First-principles data

Q: What does r2SCAN + SOC give for C10H6Cl2N2O2 (#14)?
A: The valence spin splitting is 0.00 meV, the valence spin splitting coefficient α is 0.00 eV Å, the conduction spin splitting is 0.00 meV and the conduction spin splitting coefficient α is 0.00 eV Å.

Task: estimate the DFT (r2SCAN) result for V2TiAg2S6 (#12).
Answer: distance to the next valence band of its spin 0.25 eV

Task: estimate the DFT (r2SCAN) result for TaIr2Pd (P4/mmm).
Answer: bulk modulus 306 GPa

Task: estimate the hybrid DFT (HSE06) result for antifluorite dipotassium selenide.
Answer: calculated band gap 3.06 eV

Task: estimate the r2SCAN+U result for Ba2Fe7O18 (P-1).
Answer: formation energy -1.47 eV/atom

Task: estimate the DFT (r2SCAN) result for ScCu2Zn9 (I41/amd).
Answer: resistivity times mean free path along worst axis 24.3 ×10⁻¹⁶ Ω m²

Q: What does hybrid DFT (HSE06) give for MgBa3Si2 (#72)?
A: The calculated least direct gap is 0.45 eV, the calculated band gap with spin-orbit coupling is 0.46 eV and the calculated least direct gap with spin-orbit coupling is 0.46 eV.

Q: What does DFT (r2SCAN) give for Cu2Ni2Ca3P4 (#164)?
A: The absorption of a small sphere in water (400 to 700 nm) is 19 μm²/μm³ and the absorption of a small sphere in water (700 to 1350 nm) is 9.3 μm²/μm³.

Task: estimate the DFT (r2SCAN) result for Y5Pd2Sb (I4/mcm).
Answer: permittivity at 633 nm (ε1) -4.3 and permittivity at 633 nm (ε2) 13

Task: estimate the DFT (r2SCAN) result for Ba2RuPdGa6 (R-3m).
Answer: highest NQR line (Ga) 22.5 MHz

Task: estimate the DFT (r2SCAN) result for Ir2Ti3Si3 (#63).
Answer: interband ε2 (0.5 eV) 43, interband ε2 (0.75 eV) 29, interband ε2 (1 eV) 21, interband ε2 (1.25 eV) 24, interband ε2 (1.5 eV) 26 and interband ε2 (2 eV) 23

Task: estimate the r2SCAN+U result for SrMnAsO6 (P312).
Answer: electrons per atom (filled shells, O 2p) 4.9 and band centre from the Fermi level (filled shells, O 2p) -2.45 eV

Q: What does DFT (r2SCAN) give for ZnAuCaSi2 (#119)?
A: The absorption of a small sphere in water (400 to 700 nm) is 11 μm²/μm³ and the absorption of a small sphere in water (700 to 1350 nm) is 8.2 μm²/μm³.

Q: What does r2SCAN+rVV10 give for PtMgSe2 (#71)?
A: The elastic constant (C11) is 171 GPa, the elastic constant (C12) is 16.3 GPa, the elastic constant (C13) is 19.1 GPa, the elastic constant (C22) is 112 GPa, the elastic constant (C23) is 10.0 GPa and the elastic constant (C33) is 31.1 GPa.

Task: estimate the DFT (r2SCAN) result for B2 TlYb.
Answer: permittivity at 633 nm (ε1) -7.7 and permittivity at 633 nm (ε2) 19

Q: What does DFT (r2SCAN) give for Ga5CuY2 (#107)?
A: The resistivity times mean free path along worst axis is 28.3 ×10⁻¹⁶ Ω m².